Simulation summary

Calculations on Cu₂Ag₃ (No. 129) with r2SCAN yield an elastic constant (C11) of 149 GPa, an elastic constant (C12) of 92.3 GPa, an elastic constant (C13) of 112 GPa, an elastic constant (C33) of 133 GPa, an elastic constant (C44) of 55.8 GPa and an elastic constant (C66) of 41.4 GPa.

With r2SCAN, we obtain for Mg₂InIrO₆ (No. 146) a mean Bader basin volume (Mg) of 4.7 Å³, a mean Bader basin volume (In) of 11.8 Å³, a mean Bader basin volume (Ir) of 11.5 Å³ and a mean Bader basin volume (O) of 12.9 Å³.